DFT results

Crystal	Case	Method	Remark	Result
Ga2O3 (amorphous)	Ga atom (bonded to 4 O; 2.64 Å from the defect) at interstitial H (charge -1; as a hydroxyl; nearest metals Ga at 2.4 Å, Ga at 2.6 Å, Ga at 2.6 Å, Ga at 2.7 Å and Ga at 2.8 Å)	HSE06 on r²SCAN geometries	such values missed their lab check; a learned potential made the glass; metals trap two of the electrons; includes a lasting rearrangement of the glass	quadrupole coupling C_Q of ⁷¹Ga -8.5 MHz
InGaZnO4 (amorphous)	Ga atom (bonded to 4 O; 3.61 Å from the defect) at interstitial H (charge -1; as H on metal; nearest metals Ga at 1.7 Å, Zn at 1.7 Å, Zn at 2.7 Å, Ga at 3.3 Å and Ga at 3.3 Å)	LAK on r²SCAN geometries	such values missed their lab check; a learned potential made the glass; usually not the lowest form at this charge; includes a lasting rearrangement of the glass	quadrupole coupling C_Q of ⁷¹Ga 24.9 MHz
amorphous oxide of In and Ga in the atomic ratio 1:5	Ga atom (bonded to 5 O at 1.89 to 1.98 Å), quenched sample no. 4, free of defects	LAK on r²SCAN geometries	such values missed their lab check; a learned potential made the glass	quadrupole coupling C_Q of ⁷¹Ga 26.4 MHz
a-In–Ga–Zn–O with cation ratio In:Ga:Zn = 1:3:6	Ga atom (neighbours O at 1.82, 1.82 and 1.88 Å; H at 1.62 Å; nearest metal Zn at 2.85 Å; 1.62 Å from the defect) at an O vacancy holding one H (charge +1; as H on metal; the missing O was bonded to 1 Ga and 3 Zn; nearest metals Ga at 1.7 Å, Zn at 2.0 Å, Zn at 2.1 Å, Zn at 2.6 Å and Zn at 3.4 Å)	HSE06 on r²SCAN geometries	such values missed their lab check; a learned potential made the glass	quadrupole coupling C_Q of ⁷¹Ga 10.4 MHz; field-gradient asymmetry η 0.28
a-In–Ga–Zn–O with cation ratio In:Ga:Zn = 2:1:2	Ga atom (bonded to 4 O; 3.56 Å from the defect) at interstitial H (charge +1; as a hydroxyl; nearest metals Zn at 2.4 Å, In at 2.7 Å, In at 2.7 Å, In at 2.8 Å and Zn at 2.9 Å)	LAK on r²SCAN geometries	such values missed their lab check; a learned potential made the glass	quadrupole coupling C_Q of ⁷¹Ga 12.6 MHz
amorphous oxide of Ga and Zn in the atomic ratio 1:2	Ga atom (bonded to 4 O; 3.36 Å from the defect) at an O vacancy (charge +2; the missing O was bonded to 2 Ga and 1 Zn; nearest metals Zn at 2.8 Å, Ga at 2.9 Å, Ga at 3.0 Å, Zn at 3.0 Å and Ga at 3.3 Å)	r2SCAN	such values missed their lab check; a learned potential made the glass; includes a lasting rearrangement of the glass	quadrupole coupling C_Q of ⁷¹Ga -22.1 MHz; field-gradient asymmetry η 0.73
a-In–Ga–Zn–O with cation ratio In:Ga:Zn = 2:1:3	Ga atom (bonded to 5 O and 1 H; to 5 O without the defect; 1.89 Å from the defect) at interstitial H (charge -1; as H on metal; nearest metals In at 1.8 Å, Ga at 1.9 Å, Zn at 2.5 Å, Zn at 3.2 Å and In at 3.3 Å)	HSE06 on r²SCAN geometries	such values missed their lab check; a learned potential made the glass; usually not the lowest form at this charge; includes a lasting rearrangement of the glass	quadrupole coupling C_Q of ⁷¹Ga -20.9 MHz
amorphous In-Ga-Zn oxide (In:Ga:Zn = 1:4:1)	Ga atom (bonded to 4 O at 1.81 to 1.90 Å) (the 3rd highest in coupling of 3 such), defect-free, quenched sample 6	LAK on r²SCAN geometries	such values missed their lab check; a learned potential made the glass; the sign means little, as η is near 1	quadrupole coupling C_Q of ⁷¹Ga -16.7 MHz
amorphous In-Ga-Zn oxide (In:Ga:Zn = 4:1:1)	Ga atom (bonded to 5 O at 1.91 to 1.99 Å), defect-free, quenched sample 5	r²SCAN with semicore states	such values missed their lab check; a learned potential made the glass	quadrupole coupling C_Q of ⁷¹Ga 11.1 MHz
amorphous Ga-Zn oxide (Ga:Zn = 1:1)	Ga atom (bonded to 5 O; 3.34 Å from the defect) at an O vacancy holding one H (charge +1; as H on metal; the missing O was bonded to 2 Ga and 1 Zn; nearest metals Ga at 1.6 Å, Ga at 2.0 Å, Zn at 2.5 Å, Zn at 3.1 Å and Zn at 3.3 Å)	r2SCAN	such values missed their lab check; a learned potential made the glass	quadrupole coupling C_Q of ⁷¹Ga -22.3 MHz; field-gradient asymmetry η 0.47
amorphous oxide of In and Ga in the atomic ratio 2:1	Ga atom (neighbours O at 1.87, 1.89, 1.90 and 1.93 Å; H at 1.86 Å; nearest metal In at 3.12 Å; 1.86 Å from the defect) at an O vacancy holding one H (charge -1; as H on metal; the missing O was bonded to 2 In and 1 Ga; nearest metals Ga at 1.9 Å, In at 2.1 Å, In at 2.3 Å, In at 3.2 Å and Ga at 3.3 Å)	LAK on r²SCAN geometries	such values missed their lab check; a learned potential made the glass; metals trap two of the electrons, and in HSE06 such forms are almost never as stable as charge +1; the sign means little, as η is near 1	quadrupole coupling C_Q of ⁷¹Ga 9.6 MHz; field-gradient asymmetry η 0.98
a-In–Ga–Zn–O with cation ratio In:Ga:Zn = 5:1:6	Ga atom (bonded to 4 O at 1.79 to 1.95 Å), quenched sample no. 6, free of defects	r²SCAN with semicore states	such values missed their lab check; a learned potential made the glass	quadrupole coupling C_Q of ⁷¹Ga 23.0 MHz
amorphous oxide of Ga and Zn in the atomic ratio 5:1	Ga atom (bonded to 4 O at 1.86 to 1.91 Å), quenched sample no. 6, free of defects	LAK on r²SCAN geometries	such values missed their lab check; a learned potential made the glass; the sign means little, as η is near 1	quadrupole coupling C_Q of ⁷¹Ga -17.6 MHz
amorphous oxide of In and Ga in the atomic ratio 1:2	Ga atom (bonded to 4 O; to 5 O without the defect; 3.21 Å from the defect) at interstitial H (charge -1; as H on metal; nearest metals Ga at 1.7 Å, In at 1.9 Å, Ga at 3.1 Å, Ga at 3.2 Å and In at 3.2 Å)	LAK on r²SCAN geometries	such values missed their lab check; a learned potential made the glass; usually not the lowest form at this charge; includes a lasting rearrangement of the glass	quadrupole coupling C_Q of ⁷¹Ga -13.1 MHz
amorphous oxide of Ga and Zn in the atomic ratio 2:1	Ga atom (bonded to 4 O; 3.24 Å from the defect) at an O vacancy with one H 2.2 Å away (charge -1; as H on metal; the missing O was bonded to 2 Ga and 1 Zn; the metals nearest to the vacant site are Ga at 1.2 Å, Zn at 1.9 Å, Ga at 2.4 Å, Ga at 2.7 Å and Zn at 3.1 Å)	HSE06 on r²SCAN geometries	such values missed their lab check; a learned potential made the glass; metals trap two of the electrons; the sign means little, as η is near 1	quadrupole coupling C_Q of ⁷¹Ga -14.4 MHz
amorphous In-Ga-Zn oxide (In:Ga:Zn = 1:1:2)	Ga atom (bonded to 4 O at 1.79 to 2.00 Å), defect-free, quenched sample 7	r²SCAN with semicore states	such values missed their lab check; a learned potential made the glass	quadrupole coupling C_Q of ⁷¹Ga 29.6 MHz